Within DFT (PBEsol), cubic Zr6Sc2SO (No. 225) is found to have an incompressibility of 117 GPa.

Within SevenNet-0 (machine-learned potential), monoclinic Os2SiGe (No. 4) is found to have an incompressibility of 207 GPa.

orthorhombic CaCsAt3 (No. 63) was studied in DFT (PBEsol), where its incompressibility equals 15 GPa.

Within DFT (PBEsol), orthorhombic GaInBaO4 (No. 74) is found to have an incompressibility of 123 GPa.